Computed values

compound & case & theory & R(Ge-Si) in the transition-state geometry, new bond [Å] & R(H-Si) in the transition-state geometry, new bond [Å] & R(Ge-H) in the transition-state geometry, bond broken [Å] & lower bound on the imaginary mode frequency at the first-order saddle point [cm^-1] \\
\hline
bare Si(111)-(2×2) surface with adatoms & reaction GeH3CH3(g) → GeH2CH3* + H* (dissociative adsorption; GeH2CH3 goes to the Si rest atom and H to the Si adatom) at an adatom and the nearest rest atom (bare Si and bare Si), 1.54 nm² slab cell & r2SCAN+rVV10 & 2.87 & 1.77 & 1.78 & 352 \\